Relaxed structures from a DFT study of Al on C's site at the coherent twin boundary on (111) in C (Fd-3m)

They can include metastable forms and reference structures, such as a clean host or a free molecule. Learned potentials proposed many of the starting structures, and made any amorphous part.

A guest at one site (AlC431), relaxed in r2SCAN:
432
Lattice="7.5515 -4.3599 0 0 8.7197 0 0 0 37.0507" pbc="T T T"
C 3.785 -2.185 1.515
C 6.287 -2.14 1.524
Al 0 0 1.501
C 2.556 -0.015 1.524
C 5.035 0 1.516
C 1.265 2.22 1.524
C 3.768 2.175 1.515
C 6.262 2.154 1.524
C 4.997 4.345 1.524
C 0.001 4.369 1.515
C 2.518 4.36 1.516
C 1.291 6.514 1.524
C 5.036 -2.907 2.037
C 3.808 -0.731 2.032
C 6.282 -0.697 2.032
C 5.015 1.428 2.032
C 2.517 1.453 2.037
C 3.745 3.628 2.032
C 1.271 3.662 2.032
C 0.001 5.814 2.037
C 2.537 5.788 2.032
C 1.447 -0.835 2.116
C 0 1.67 2.116
C 6.105 3.524 2.116
C 5.034 -2.906 3.581
C 1.294 -0.747 3.605
C 3.784 -0.73 3.586
C 6.292 -0.719 3.586
C 5.029 1.448 3.586
C 0.001 1.493 3.605
C 2.519 1.454 3.581
C 1.26 3.641 3.586
C 3.769 3.63 3.586
C 6.259 3.613 3.605
C 0.001 5.812 3.581
C 2.524 5.808 3.586
C 6.288 -3.63 4.099
C 2.538 -1.465 4.13
C 5.038 -1.452 4.1
C 1.265 0.73 4.099
C 3.775 0.723 4.1
C 6.291 0.729 4.1
C 0.001 2.929 4.13
C 2.514 2.908 4.1
C 5.015 2.895 4.13
C 1.262 5.089 4.1
C 3.777 5.083 4.1
C 0.001 7.26 4.099
C 6.292 -3.633 5.64
C 5.037 -1.454 5.643
C 1.26 0.727 5.64
C 3.775 0.725 5.643
C 6.293 0.728 5.643
C 2.516 2.906 5.643
C 1.26 5.088 5.643
C 3.778 5.085 5.643
C 0.001 7.265 5.64
C 2.529 -1.46 5.655
C 0.001 2.919 5.655
C 5.024 2.9 5.655
C 3.782 -2.184 6.164
C 6.294 -2.178 6.159
C 0.001 0 6.151
C 2.519 -0.002 6.159
C 5.035 0 6.157
C 1.259 2.182 6.159
C 3.77 2.176 6.164
C 6.291 2.179 6.159
C 0.001 4.367 6.164
C 2.518 4.36 6.157
C 5.033 4.358 6.159
C 1.261 6.539 6.159
C 3.78 -2.182 7.699
C 6.293 -2.18 7.696
C 0.001 0 7.693
C 2.518 0 7.696
C 5.035 0 7.696
C 1.259 2.18 7.696
C 3.773 2.178 7.699
C 6.293 2.18 7.696
C 0.001 4.363 7.699
C 2.518 4.36 7.696
C 5.035 4.36 7.696
C 1.259 6.539 7.696
C 5.036 -2.907 8.215
C 1.259 -0.727 8.211
C 3.777 -0.727 8.213
C 6.294 -0.726 8.213
C 0.001 1.453 8.211
C 2.516 1.452 8.215
C 5.034 1.453 8.213
C 1.259 3.634 8.213
C 3.776 3.633 8.213
C 6.293 3.633 8.211
C 0.001 5.814 8.215
C 2.518 5.813 8.213
C 5.035 -2.907 9.777
C 1.259 -0.727 9.776
C 3.776 -0.727 9.776
C 6.293 -0.727 9.776
C 0.001 1.453 9.776
C 2.517 1.453 9.777
C 5.035 1.453 9.776
C 1.259 3.633 9.776
C 3.776 3.633 9.776
C 6.294 3.633 9.776
C 0.001 5.814 9.777
C 2.518 5.813 9.776
C 3.776 -2.18 10.293
C 6.294 -2.18 10.293
C 0.001 0 10.292
C 2.518 0 10.293
C 5.035 0 10.293
C 1.259 2.18 10.293
C 3.776 2.18 10.293
C 6.293 2.18 10.293
C 0.001 4.36 10.293
C 2.518 4.36 10.293
C 5.035 4.359 10.293
C 1.259 6.54 10.293
C 3.776 -2.18 11.831
C 6.294 -2.18 11.83
C 0.001 0 11.83
C 2.518 0 11.83
C 5.035 0 11.83
C 1.259 2.18 11.83
C 3.776 2.18 11.831
C 6.293 2.18 11.83
C 0.001 4.36 11.831
C 2.518 4.36 11.83
C 5.035 4.359 11.83
C 1.259 6.54 11.83
C 6.293 -3.633 12.343
C 2.518 -1.453 12.344
C 5.035 -1.453 12.344
C 1.259 0.726 12.343
C 3.776 0.726 12.344
C 6.293 0.727 12.344
C 0.001 2.906 12.344
C 2.518 2.906 12.344
C 5.035 2.906 12.344
C 1.259 5.086 12.344
C 3.776 5.086 12.344
C 0.001 7.266 12.343
C 6.293 -3.633 13.882
C 2.518 -1.453 13.882
C 5.035 -1.453 13.882
C 1.259 0.726 13.882
C 3.776 0.726 13.882
C 6.293 0.727 13.882
C 0.001 2.906 13.882
C 2.518 2.906 13.882
C 5.035 2.906 13.882
C 1.259 5.086 13.882
C 3.776 5.086 13.882
C 0.001 7.266 13.882
C 5.035 -2.907 14.395
C 1.259 -0.727 14.395
C 3.776 -0.727 14.395
C 6.293 -0.727 14.395
C 0.001 1.453 14.395
C 2.518 1.453 14.395
C 5.035 1.453 14.395
C 1.259 3.633 14.395
C 3.776 3.633 14.395
C 6.293 3.633 14.395
C 0.001 5.813 14.395
C 2.518 5.813 14.395
C 5.035 -2.907 15.934
C 1.259 -0.727 15.934
C 3.776 -0.727 15.934
C 6.293 -0.727 15.934
C 0.001 1.453 15.934
C 2.518 1.453 15.934
C 5.035 1.453 15.934
C 1.259 3.633 15.934
C 3.776 3.633 15.934
C 6.293 3.633 15.934
C 0.001 5.813 15.934
C 2.518 5.813 15.934
C 3.776 -2.18 16.447
C 6.293 -2.18 16.447
C 0.001 0 16.447
C 2.518 0 16.447
C 5.035 0 16.447
C 1.259 2.18 16.447
C 3.776 2.18 16.447
C 6.293 2.18 16.447
C 0.001 4.36 16.447
C 2.518 4.36 16.447
C 5.035 4.36 16.447
C 1.259 6.54 16.447
C 3.776 -2.18 17.986
C 6.293 -2.18 17.986
C 0.001 0 17.986
C 2.518 0 17.986
C 5.035 0 17.986
C 1.259 2.18 17.986
C 3.776 2.18 17.986
C 6.293 2.18 17.986
C 0.001 4.36 17.986
C 2.518 4.36 17.986
C 5.035 4.36 17.986
C 1.259 6.54 17.986
C 6.293 -3.633 18.499
C 2.518 -1.453 18.499
C 5.035 -1.453 18.499
C 1.259 0.726 18.499
C 3.776 0.726 18.499
C 6.293 0.726 18.499
C 0.001 2.906 18.499
C 2.518 2.906 18.499
C 5.035 2.906 18.499
C 1.259 5.086 18.499
C 3.776 5.086 18.499
C 0.001 7.266 18.499
C 6.293 -3.633 20.038
C 2.518 -1.453 20.038
C 5.035 -1.453 20.038
C 1.259 0.726 20.038
C 3.776 0.726 20.038
C 6.293 0.726 20.038
C 0.001 2.906 20.038
C 2.518 2.906 20.038
C 5.035 2.906 20.038
C 1.259 5.086 20.038
C 3.776 5.086 20.038
C 0.001 7.266 20.038
C 5.035 -2.907 20.551
C 1.259 -0.727 20.551
C 3.776 -0.727 20.551
C 6.293 -0.727 20.551
C 0.001 1.453 20.551
C 2.518 1.453 20.551
C 5.035 1.453 20.551
C 1.259 3.633 20.551
C 3.776 3.633 20.551
C 6.293 3.633 20.551
C 0.001 5.813 20.551
C 2.518 5.813 20.551
C 5.035 -2.907 22.09
C 1.259 -0.727 22.09
C 3.776 -0.727 22.09
C 6.293 -0.727 22.09
C 0.001 1.453 22.09
C 2.518 1.453 22.09
C 5.035 1.453 22.09
C 1.259 3.633 22.09
C 3.776 3.633 22.09
C 6.293 3.633 22.09
C 0.001 5.813 22.09
C 2.518 5.813 22.09
C 3.776 -2.18 22.603
C 6.293 -2.18 22.603
C 0.001 0 22.603
C 2.518 0 22.603
C 5.035 0 22.603
C 1.259 2.18 22.603
C 3.776 2.18 22.603
C 6.293 2.18 22.603
C 0.001 4.36 22.603
C 2.518 4.36 22.603
C 5.035 4.36 22.603
C 1.259 6.54 22.603
C 3.776 -2.18 24.142
C 6.293 -2.18 24.142
C 0.001 0 24.142
C 2.518 0 24.142
C 5.035 0 24.142
C 1.259 2.18 24.142
C 3.776 2.18 24.142
C 6.293 2.18 24.142
C 0.001 4.36 24.142
C 2.518 4.36 24.142
C 5.035 4.36 24.142
C 1.259 6.54 24.142
C 6.293 -3.633 24.655
C 2.518 -1.453 24.655
C 5.035 -1.453 24.655
C 1.259 0.726 24.655
C 3.776 0.726 24.655
C 6.293 0.726 24.655
C 0.001 2.906 24.655
C 2.518 2.906 24.655
C 5.035 2.906 24.655
C 1.259 5.086 24.655
C 3.776 5.086 24.655
C 0.001 7.266 24.655
C 6.293 -3.633 26.192
C 2.518 -1.453 26.192
C 5.035 -1.453 26.192
C 1.259 0.726 26.192
C 3.776 0.726 26.192
C 6.293 0.726 26.192
C 0.001 2.906 26.192
C 2.518 2.906 26.192
C 5.035 2.906 26.192
C 1.259 5.086 26.192
C 3.776 5.086 26.192
C 0.001 7.266 26.192
C 5.035 -2.907 26.709
C 1.259 -0.727 26.709
C 3.776 -0.727 26.709
C 6.293 -0.727 26.709
C 0.001 1.453 26.709
C 2.518 1.453 26.709
C 5.035 1.453 26.709
C 1.259 3.633 26.709
C 3.776 3.633 26.709
C 6.294 3.633 26.709
C 0.001 5.813 26.709
C 2.518 5.813 26.709
C 5.035 -2.907 28.272
C 1.259 -0.727 28.272
C 3.776 -0.727 28.272
C 6.293 -0.727 28.272
C 0.001 1.453 28.272
C 2.518 1.453 28.272
C 5.035 1.453 28.272
C 1.259 3.633 28.272
C 3.776 3.633 28.272
C 6.294 3.633 28.272
C 0.001 5.813 28.272
C 2.518 5.813 28.272
C 6.293 -3.633 28.789
C 2.517 -1.453 28.788
C 5.035 -1.453 28.788
C 1.259 0.726 28.789
C 3.777 0.727 28.788
C 6.293 0.726 28.788
C 0.001 2.906 28.788
C 2.518 2.907 28.788
C 5.035 2.907 28.788
C 1.259 5.086 28.788
C 3.776 5.086 28.788
C 0.001 7.266 28.789
C 6.293 -3.633 30.327
C 2.517 -1.453 30.325
C 5.034 -1.453 30.326
C 1.259 0.727 30.327
C 3.777 0.727 30.326
C 6.293 0.726 30.326
C 0.001 2.906 30.325
C 2.518 2.907 30.326
C 5.035 2.907 30.325
C 1.259 5.086 30.326
C 3.776 5.087 30.326
C 0.001 7.266 30.327
C 3.774 -2.179 30.838
C 6.293 -2.179 30.839
C 0.001 0 30.84
C 2.519 0 30.839
C 5.035 0 30.84
C 1.26 2.18 30.839
C 3.778 2.181 30.838
C 6.293 2.179 30.839
C 0.001 4.358 30.838
C 2.518 4.36 30.84
C 5.034 4.36 30.839
C 1.259 6.539 30.839
C 3.773 -2.178 32.376
C 6.292 -2.179 32.378
C 0.001 0 32.38
C 2.52 0.001 32.378
C 5.035 0 32.381
C 1.261 2.181 32.378
C 3.779 2.181 32.376
C 6.293 2.178 32.378
C 0.001 4.356 32.376
C 2.518 4.36 32.381
C 5.033 4.36 32.378
C 1.259 6.538 32.378
C 5.029 -2.903 32.886
C 1.262 -0.728 32.89
C 3.776 -0.726 32.894
C 6.293 -0.727 32.894
C 0.001 1.456 32.89
C 2.524 1.457 32.886
C 5.035 1.453 32.894
C 1.26 3.633 32.894
C 3.776 3.634 32.894
C 6.291 3.632 32.89
C 0.001 5.806 32.886
C 2.517 5.813 32.894
C 5.025 -2.901 34.42
C 1.264 -0.729 34.427
C 3.777 -0.726 34.437
C 6.293 -0.727 34.437
C 0.001 1.458 34.427
C 2.527 1.459 34.42
C 5.035 1.452 34.437
C 1.26 3.633 34.437
C 3.776 3.634 34.437
C 6.289 3.63 34.427
C 0.001 5.802 34.42
C 2.517 5.812 34.437
C 6.272 -3.621 34.921
C 5.034 -1.453 34.95
C 1.28 0.739 34.921
C 3.778 0.727 34.95
C 6.293 0.725 34.95
C 2.519 2.907 34.95
C 1.259 5.085 34.95
C 3.775 5.087 34.95
C 0.001 7.242 34.921
C 2.52 -1.455 34.951
C 0.001 2.909 34.951
C 5.033 2.905 34.951
C 6.284 -3.628 36.448
C 1.268 0.732 36.448
C 0.001 7.256 36.448
C 2.521 -1.455 36.498
C 5.036 -1.453 36.498
C 3.776 0.725 36.498
C 6.293 0.728 36.498
C 0.001 2.91 36.498
C 2.516 2.907 36.498
C 5.032 2.905 36.498
C 1.26 5.088 36.498
C 3.777 5.085 36.498
C 0.001 0 36.78
C 3.782 -2.183 37.016
C 6.297 -2.175 37.011
C 2.521 -0.005 37.011
C 5.035 0 37.015
C 1.256 2.185 37.011
C 3.771 2.177 37.016
C 6.287 2.18 37.011
C 0.001 4.366 37.016
C 2.518 4.36 37.015
C 5.032 4.354 37.011
C 1.265 6.54 37.011

A guest at one site (AlC431), relaxed in r2SCAN:
432
Lattice="7.5515 -4.3599 0 0 8.7197 0 0 0 37.0507" pbc="T T T"
C 3.771 -2.177 1.519
C 6.287 -2.18 1.525
C 2.52 0.005 1.525
C 5.035 0 1.521
C 1.265 2.18 1.525
C 3.782 2.183 1.519
C 6.296 2.175 1.525
C 0 4.354 1.519
C 2.518 4.36 1.521
C 5.032 4.365 1.525
C 1.256 6.535 1.525
C 0 0 1.756
C 5.032 -2.905 2.038
C 3.776 -0.725 2.038
C 6.292 -0.728 2.038
C 2.521 1.455 2.037
C 5.036 1.453 2.038
C 1.26 3.632 2.038
C 3.777 3.635 2.038
C 0 5.809 2.038
C 2.516 5.813 2.038
C 1.268 -0.732 2.088
C 0 1.464 2.088
C 6.284 3.628 2.088
C 5.033 -2.905 3.585
C 1.28 -0.739 3.615
C 3.778 -0.727 3.586
C 6.293 -0.725 3.586
C 0 1.478 3.615
C 2.52 1.455 3.585
C 5.034 1.452 3.586
C 1.259 3.635 3.586
C 3.775 3.633 3.586
C 6.272 3.621 3.615
C 0 5.811 3.585
C 2.519 5.812 3.586
C 6.289 -3.631 4.109
C 2.527 -1.459 4.116
C 5.035 -1.453 4.098
C 1.264 0.729 4.109
C 3.777 0.726 4.098
C 6.292 0.727 4.098
C 0 2.917 4.116
C 2.517 2.907 4.098
C 5.025 2.901 4.116
C 1.26 5.087 4.098
C 3.776 5.086 4.098
C 0 7.261 4.109
C 6.291 -3.632 5.646
C 2.524 -1.457 5.65
C 5.035 -1.453 5.642
C 1.261 0.728 5.646
C 3.776 0.726 5.642
C 6.293 0.727 5.642
C 0 2.914 5.65
C 2.517 2.907 5.642
C 5.028 2.903 5.65
C 1.259 5.087 5.642
C 3.776 5.086 5.642
C 0 7.264 5.646
C 3.779 -2.182 6.159
C 6.293 -2.178 6.158
C 0 0 6.155
C 2.52 -0.001 6.158
C 5.035 0 6.155
C 1.259 2.182 6.158
C 3.773 2.178 6.159
C 6.292 2.179 6.158
C 0 4.363 6.159
C 2.518 4.36 6.155
C 5.033 4.359 6.158
C 1.261 6.538 6.158
C 3.778 -2.181 7.696
C 6.293 -2.179 7.696
C 0 0 7.694
C 2.518 0 7.696
C 5.035 0 7.694
C 1.259 2.181 7.696
C 3.774 2.179 7.696
C 6.293 2.179 7.696
C 0 4.362 7.696
C 2.518 4.36 7.694
C 5.034 4.36 7.696
C 1.26 6.539 7.696
C 5.035 -2.907 8.213
C 1.259 -0.727 8.211
C 3.777 -0.727 8.212
C 6.293 -0.726 8.212
C 0 1.454 8.211
C 2.517 1.453 8.213
C 5.034 1.453 8.212
C 1.259 3.634 8.212
C 3.775 3.633 8.212
C 6.293 3.633 8.211
C 0 5.814 8.213
C 2.518 5.813 8.212
C 5.035 -2.907 9.775
C 1.259 -0.727 9.775
C 3.776 -0.727 9.775
C 6.293 -0.726 9.775
C 0 1.453 9.775
C 2.517 1.453 9.775
C 5.034 1.453 9.775
C 1.259 3.634 9.775
C 3.776 3.633 9.775
C 6.293 3.633 9.775
C 0 5.813 9.775
C 2.518 5.813 9.775
C 3.776 -2.18 10.292
C 6.293 -2.18 10.291
C 0 0 10.291
C 2.518 0 10.291
C 5.035 0 10.292
C 1.259 2.18 10.291
C 3.776 2.18 10.292
C 6.293 2.18 10.291
C 0 4.36 10.292
C 2.518 4.36 10.292
C 5.035 4.36 10.291
C 1.259 6.54 10.291
C 3.776 -2.18 11.829
C 6.293 -2.18 11.829
C 0 0 11.829
C 2.518 0 11.829
C 5.035 0 11.829
C 1.259 2.18 11.829
C 3.776 2.18 11.829
C 6.293 2.18 11.829
C 0 4.36 11.829
C 2.518 4.36 11.829
C 5.035 4.36 11.829
C 1.259 6.54 11.829
C 6.293 -3.633 12.342
C 2.518 -1.453 12.342
C 5.035 -1.453 12.342
C 1.259 0.727 12.342
C 3.776 0.727 12.342
C 6.293 0.727 12.342
C 0 2.907 12.342
C 2.517 2.907 12.342
C 5.035 2.907 12.342
C 1.259 5.087 12.342
C 3.776 5.087 12.342
C 0 7.266 12.342
C 6.293 -3.633 13.881
C 2.518 -1.453 13.881
C 5.035 -1.453 13.881
C 1.259 0.727 13.881
C 3.776 0.727 13.881
C 6.293 0.727 13.881
C 0 2.907 13.881
C 2.517 2.907 13.881
C 5.035 2.907 13.881
C 1.259 5.087 13.881
C 3.776 5.087 13.881
C 0 7.266 13.881
C 5.035 -2.907 14.394
C 1.259 -0.727 14.394
C 3.776 -0.727 14.394
C 6.293 -0.727 14.394
C 0 1.453 14.394
C 2.517 1.453 14.394
C 5.035 1.453 14.394
C 1.259 3.633 14.394
C 3.776 3.633 14.394
C 6.293 3.633 14.394
C 0 5.813 14.394
C 2.518 5.813 14.394
C 5.035 -2.907 15.933
C 1.259 -0.727 15.933
C 3.776 -0.727 15.933
C 6.293 -0.727 15.933
C 0 1.453 15.933
C 2.518 1.453 15.933
C 5.035 1.453 15.933
C 1.259 3.633 15.933
C 3.776 3.633 15.933
C 6.293 3.633 15.933
C 0 5.813 15.933
C 2.518 5.813 15.933
C 3.776 -2.18 16.446
C 6.293 -2.18 16.446
C 0 0 16.446
C 2.518 0 16.446
C 5.035 0 16.446
C 1.259 2.18 16.446
C 3.776 2.18 16.446
C 6.293 2.18 16.446
C 0 4.36 16.446
C 2.518 4.36 16.446
C 5.035 4.36 16.446
C 1.259 6.54 16.446
C 3.776 -2.18 17.985
C 6.293 -2.18 17.985
C 0 0 17.985
C 2.518 0 17.985
C 5.035 0 17.985
C 1.259 2.18 17.985
C 3.776 2.18 17.985
C 6.293 2.18 17.985
C 0 4.36 17.985
C 2.518 4.36 17.985
C 5.035 4.36 17.985
C 1.259 6.54 17.985
C 6.293 -3.633 18.498
C 2.518 -1.453 18.498
C 5.035 -1.453 18.498
C 1.259 0.727 18.498
C 3.776 0.727 18.498
C 6.293 0.727 18.498
C 0 2.907 18.498
C 2.518 2.907 18.498
C 5.035 2.907 18.498
C 1.259 5.087 18.498
C 3.776 5.087 18.498
C 0 7.266 18.498
C 6.293 -3.633 20.037
C 2.518 -1.453 20.037
C 5.035 -1.453 20.037
C 1.259 0.727 20.037
C 3.776 0.727 20.037
C 6.293 0.727 20.037
C 0 2.907 20.037
C 2.518 2.907 20.037
C 5.035 2.907 20.037
C 1.259 5.087 20.037
C 3.776 5.087 20.037
C 0 7.266 20.037
C 5.035 -2.907 20.55
C 1.259 -0.727 20.55
C 3.776 -0.727 20.55
C 6.293 -0.727 20.55
C 0 1.453 20.55
C 2.518 1.453 20.55
C 5.035 1.453 20.55
C 1.259 3.633 20.55
C 3.776 3.633 20.55
C 6.293 3.633 20.55
C 0 5.813 20.55
C 2.518 5.813 20.55
C 5.035 -2.907 22.089
C 1.259 -0.727 22.089
C 3.776 -0.727 22.089
C 6.293 -0.727 22.089
C 0 1.453 22.089
C 2.518 1.453 22.089
C 5.035 1.453 22.089
C 1.259 3.633 22.089
C 3.776 3.633 22.089
C 6.293 3.633 22.089
C 0 5.813 22.089
C 2.518 5.813 22.089
C 3.776 -2.18 22.601
C 6.293 -2.18 22.601
C 0 0 22.601
C 2.518 0 22.601
C 5.035 0 22.601
C 1.259 2.18 22.601
C 3.776 2.18 22.601
C 6.293 2.18 22.601
C 0 4.36 22.601
C 2.518 4.36 22.601
C 5.035 4.36 22.601
C 1.259 6.54 22.601
C 3.776 -2.18 24.14
C 6.293 -2.18 24.14
C 0 0 24.14
C 2.518 0 24.14
C 5.035 0 24.14
C 1.259 2.18 24.14
C 3.776 2.18 24.14
C 6.293 2.18 24.14
C 0 4.36 24.14
C 2.518 4.36 24.14
C 5.035 4.36 24.14
C 1.259 6.54 24.14
C 6.293 -3.633 24.653
C 2.518 -1.453 24.653
C 5.035 -1.453 24.653
C 1.259 0.727 24.653
C 3.776 0.727 24.653
C 6.293 0.727 24.653
C 0 2.907 24.653
C 2.518 2.907 24.653
C 5.035 2.907 24.653
C 1.259 5.087 24.653
C 3.776 5.087 24.653
C 0 7.266 24.653
C 6.293 -3.633 26.191
C 2.518 -1.453 26.191
C 5.035 -1.453 26.191
C 1.259 0.727 26.191
C 3.776 0.727 26.191
C 6.293 0.727 26.191
C 0 2.907 26.191
C 2.518 2.907 26.191
C 5.035 2.907 26.191
C 1.259 5.087 26.191
C 3.776 5.087 26.191
C 0 7.266 26.191
C 5.035 -2.907 26.708
C 1.259 -0.727 26.707
C 3.776 -0.727 26.707
C 6.293 -0.727 26.707
C 0 1.453 26.707
C 2.518 1.453 26.708
C 5.035 1.453 26.707
C 1.259 3.633 26.707
C 3.776 3.633 26.707
C 6.294 3.633 26.707
C 0 5.813 26.708
C 2.518 5.813 26.707
C 5.035 -2.907 28.271
C 1.259 -0.726 28.27
C 3.776 -0.726 28.27
C 6.293 -0.727 28.27
C 0 1.453 28.27
C 2.518 1.453 28.271
C 5.035 1.453 28.27
C 1.259 3.633 28.27
C 3.776 3.633 28.27
C 6.294 3.633 28.27
C 0 5.813 28.271
C 2.517 5.813 28.27
C 6.294 -3.633 28.788
C 2.517 -1.453 28.786
C 5.035 -1.453 28.787
C 1.259 0.727 28.788
C 3.776 0.727 28.787
C 6.293 0.726 28.787
C 0 2.906 28.786
C 2.518 2.907 28.787
C 5.036 2.907 28.786
C 1.259 5.086 28.787
C 3.776 5.087 28.787
C 0 7.267 28.788
C 6.294 -3.633 30.326
C 2.516 -1.453 30.323
C 5.034 -1.453 30.325
C 1.259 0.727 30.326
C 3.777 0.727 30.325
C 6.293 0.726 30.325
C 0 2.905 30.323
C 2.518 2.907 30.325
C 5.036 2.907 30.323
C 1.259 5.086 30.325
C 3.776 5.087 30.325
C 0 7.267 30.326
C 3.773 -2.178 30.835
C 6.293 -2.18 30.838
C 0 0 30.842
C 2.518 0 30.838
C 5.035 0 30.839
C 1.259 2.18 30.838
C 3.779 2.182 30.835
C 6.293 2.18 30.838
C 0 4.356 30.835
C 2.518 4.36 30.839
C 5.035 4.36 30.838
C 1.259 6.54 30.838
C 3.77 -2.176 32.371
C 6.291 -2.179 32.377
C 0 0 32.384
C 2.519 0.002 32.377
C 5.035 0 32.379
C 1.261 2.181 32.377
C 3.782 2.183 32.371
C 6.294 2.178 32.377
C 0 4.353 32.371
C 2.518 4.36 32.379
C 5.033 4.361 32.377
C 1.259 6.537 32.377
C 5.024 -2.9 32.88
C 1.26 -0.727 32.896
C 3.775 -0.725 32.892
C 6.293 -0.729 32.892
C 0 1.455 32.896
C 2.529 1.46 32.88
C 5.037 1.454 32.892
C 1.26 3.631 32.892
C 3.778 3.635 32.892
C 6.292 3.632 32.896
C 0 5.8 32.88
C 2.516 5.813 32.892
C 5.015 -2.895 34.406
C 1.265 -0.73 34.437
C 3.775 -0.723 34.435
C 6.291 -0.729 34.435
C 0.001 1.46 34.437
C 2.538 1.465 34.406
C 5.038 1.452 34.435
C 1.262 3.631 34.435
C 3.777 3.637 34.435
C 6.288 3.63 34.437
C 0 5.79 34.406
C 2.514 5.812 34.435
C 6.259 -3.613 34.931
C 5.028 -1.448 34.95
C 1.294 0.747 34.931
C 3.784 0.729 34.95
C 6.292 0.719 34.95
C 2.524 2.912 34.95
C 1.26 5.078 34.95
C 3.769 5.089 34.95
C 0 7.227 34.931
C 2.518 -1.454 34.955
C 0 2.908 34.955
C 5.034 2.906 34.955
C 6.105 -3.525 36.42
C 1.447 0.835 36.42
C 0.001 7.049 36.42
C 2.517 -1.453 36.499
C 5.015 -1.428 36.503
C 3.808 0.731 36.503
C 6.282 0.697 36.503
C 0 2.906 36.499
C 2.537 2.931 36.503
C 5.036 2.907 36.499
C 1.271 5.057 36.503
C 3.745 5.091 36.504
C 3.768 -2.175 37.021
C 6.262 -2.154 37.012
Al 0 0 37.035
C 2.556 0.015 37.012
C 5.035 0 37.02
C 6.287 2.14 37.012
C 1.291 2.205 37.012
C 3.785 2.185 37.021
C 0 4.35 37.021
C 2.518 4.36 37.02
C 4.997 4.375 37.012
C 1.265 6.499 37.012
